Computed values

| crystal | symmetry | system | functional | remark | result |
|---|---|---|---|---|---|
| MgHg$_{2}$S$_{3}$ | Cc | - | DFT-HSE06 | - | computed energy gap 1.62 eV |
| Pd3InSnBi | R3 | on the lattice of Au3InSnBi | DFT-HSE06 | - | N(E) within ~0.2 eV of E$_{F}$ 0.341 states/eV per atom |
| MnGa$_{12}$ | Im-3 | - | DFT-PBEsol | - | ΔE$_{f}$ -0.04 eV/atom |
| Au6Pd | P4/mmm | - | SevenNet-l3i5 (machine-learned potential) | - | bulk modulus B 126 GPa |
| CdO | R3m | - | DFT (LDA) | - | wavenumber of the lowest-lying optical phonon at the Brillouin zone centre (negative if imaginary) 40.72 cm^-1 |
| Ag2HgPbTe4 | I-42m | - | PET-OMat-S (machine-learned potential) | - | V/N 35.9 Å³ per atom |
| HgSnSe | P3m1 | - | DFT-PBEsol | - | second-order elastic constant C$_{44}$ 18.78 GPa; Voigt-Reuss-Hill Poisson ratio ν$_{VRH}$ 0.309; longitudinal sound speed in the polycrystalline material 2.336 km/s; aggregate shear-wave velocity V$_{S}$ 1.229 km/s; Debye temperature from elastic constants 137.5 K |
| Mg4SSe2Te | R3m | - | PET-OMat-S (machine-learned potential) | - | bulk modulus B 42 GPa |
| Sr$_{2}$CuAl | R3m | - | DFT-r2SCAN | - | crystallographic density D$_{x}$ 3.191 g cm⁻³; avg. NN distance r$_{NN}$ 2.925 angstrom; a 4.413 angstrom; cell length c 24.60 angstrom; ⟨d⟩ from the Cu site to its 3 NNs 2.548 angstrom |
| Ba2AgCuAs2 | P-6m2 | - | SevenNet-0 (machine-learned potential) | without LO-TO splitting | top zone-centre optical mode 157 cm^-1 |
| ordered In$_{0.6}$Ga$_{0.2}$Al$_{0.2}$N | R3m | -3% biaxial strain in the (10-10) plane | PET-OMat-S (machine-learned potential) | - | V/N 13.6 Å³ per atom |
| MnPtNi$_{2}$N | P4/mmm | - | DFT-r2SCAN | doubtful | ΔE$_{f}$ -0.29 eV/atom |
| HfFeGa$_{5}$ | P4/mmm | -1.2% uniaxial strain along [100] | DFT-r2SCAN | - | cell length c 6.655 angstrom; crystallographic density D$_{x}$ 8.863 g cm⁻³; avg. NN distance r$_{NN}$ 2.531 angstrom; minimum first-shell distance around Ga 2.390 angstrom; distance from Ga to its farthest first-shell neighbor 2.888 angstrom; average transverse strain 0.266 % |
| ordered InP$_{0.25}$As$_{0.25}$Sb$_{0.5}$ | R3m | - | DFT-r2SCAN | doubtful; metallic, and in good metals electrons carry most of the heat; the lattice part leaves out scattering by electrons, so may be too high | c-axis component of the lattice thermal conductivity tensor at 300 K 8.039 W/(m K) |
| Na$_{2}$MgPbSe$_{4}$ | I-4 | at 1 GPa | DFT-PBEsol | doubtful: it relaxed to a cell whose proportions differ from the given one's by over 8% | V/N 27.5 Å³ per atom |
| InBi$_{2}$AsTa$_{4}$O$_{16}$ | P1 | - | WC | doubtful: it includes the strain energy of another functional's geometry | excess enthalpy over a mechanical mixture of P-1 InBiTa$_{2}$O$_{8}$ and P-1 BiAsTa$_{2}$O$_{8}$ 2.121 meV atom⁻¹ |